{"compound": "CuPd₇Ag₁₀", "space_group": "No. 8", "system": "middle dopant–dopant configuration", "method": "HSE06 hybrid DFT", "remark": "doubtful: it includes the strain energy of another functional's geometry", "energy of the pair relative to the two isolated defects [eV]": 0.093}
{"compound": "Cd₄P₇Te", "space_group": "No. 1", "system": "middle dopant–dopant configuration", "method": "HSE06 hybrid DFT", "remark": "doubtful: it includes the strain energy of another functional's geometry", "energy of the pair relative to the two isolated defects [eV]": -1.020}
{"compound": "Sb₁₂Se₂Te₂₁", "space_group": "No. 146", "system": "middle dopant–dopant configuration", "method": "r²SCAN+D3(BJ)", "remark": "doubtful: it includes the strain energy of another functional's geometry", "energy of the pair relative to the two isolated defects [eV]": 0.091}
{"compound": "Pd18Tl2In25", "space_group": "R3m", "system": "far pair", "method": "HSE06 hybrid DFT", "remark": "doubtful: it includes the strain energy of another functional's geometry", "energy of the pair relative to the two isolated defects [eV]": 0.006}